First-principles data

| compound | space group | method | result |
|---|---|---|---|
| MoCoGaC | P-3m1 | LDA | density of states within about 0.2 eV of the Fermi level 0.428 states/eV per atom |
| orthorhombic Cr5Fe3 | No. 65 | LDA | net magnetic moment 0.66 μB/atom |